Ba3In2O6 [I4/mmm], (001) surface | r2SCAN+rVV10 | semilocal EA: 3.13 eV | semilocal ionization energy: 4.46 eV
monoclinic Ni4TiGeO8 [Cm, #8] | r2SCAN+U | calculated minimum direct band gap: 1.79 eV
orthorhombic Zr4GeC2 [Cmcm, #63], (130) slab | r2SCAN+rVV10 | γ_surf: 1.92 J/m^2
V2MnCo3Ga2 [Pn-3m] | r2SCAN | magnetic moment: 0.25 μB/atom